First-principles data

We ran PBEsol on orthorhombic Ta-Cu-Al compound TaCu₆Al₅ in Cmmm and found that its lowest optical phonon at the zone centre (negative if imaginary) is 44.03 cm⁻¹. We ran SevenNet-l3i5 (machine-learned potential) on tetragonal Ti₂FeAuCo₂Al₂ in P4̄m2 (-1.5% biaxial strain in the (001) plane) (remark: doubtful: it relaxed to a cell whose proportions differ from the given one's by over 8%) and found that its energy relative to the unstrained cell is 2.257 meV/atom and its mean in-plane stress, positive in tension is -1.706 GPa. When In4Sn4Bi3Sb in P-43m is calculated with r2SCAN, the volume is 33.3 Å³ per atom. When Co2Ag3Cu3 in Amm2 (+3% shear strain between [010] and [001]) is calculated with PBEsol, the calculated band gap is 0.00 eV.